Calculated properties

HfMo2TiO8 [Pm, no. 6], at a pressure of 8 GPa by LAK -> density of states within about 0.4 eV of the Fermi energy 0.369 states/eV per atom
HfZr2NbO8 [Pmm2], -3% uniaxial strain along [100] by SCAN (remark: doubtful) -> density of states within about 0.4 eV of the Fermi energy 0.261 states/eV per atom
TiNb3C2N2 [P3m1, no. 156], under biaxial strain of +1% in the (0001) plane by PBE -> density of states within about 0.4 eV of the Fermi energy 0.537 states/eV per atom, elastic strain energy 4.163 meV atom⁻¹, mean biaxial stress (tension positive) 6.054 GPa
Ni2AsSb [Cm, no. 8] by LAK -> density of states within about 0.4 eV of the Fermi energy 0.424 states/eV per atom
Ta2Mo2SeTe7 [Pm], +2.25% biaxial strain in the (001) plane by r2SCAN+SOC -> density of states within about 0.4 eV of the Fermi energy 0.436 states/eV per atom
Co4NiSi10 [Immm, no. 71], at a pressure of 4 GPa by LDA -> density of states within about 0.4 eV of the Fermi energy 0.277 states/eV per atom
HfSiCSn [P3m1, no. 156] by PBE -> density of states within about 0.4 eV of the Fermi energy 0.426 states/eV per atom
MnNiP [Pnma, no. 62] by optB86b-vdW -> density of states within about 0.4 eV of the Fermi energy 0.653 states/eV per atom, spin polarization near EF -45.52 %, largest on-site spin moment 1.911 μB
Ga3N2P [P3m1, no. 156], -3% biaxial strain in (0001), no Poisson relaxation by PBEsol -> density of states within about 0.4 eV of the Fermi energy 0.082 states/eV per atom, elastic strain energy 27.23 meV atom⁻¹, mean biaxial stress (tension positive) -10.42 GPa
Pb4Cd2Se4TeS [Amm2, no. 38] by LDA (remark: doubtful) -> density of states within about 0.4 eV of the Fermi energy 0.074 states/eV per atom
Ti6AlSiC4 [P-6m2, no. 187] by PBE -> density of states within about 0.4 eV of the Fermi energy 0.306 states/eV per atom
VSn3S4Se4 [P-3m1, no. 164] by LDA -> density of states within about 0.4 eV of the Fermi energy 0.271 states/eV per atom, spin polarization near EF 63.20 %, largest on-site spin moment 1.396 μB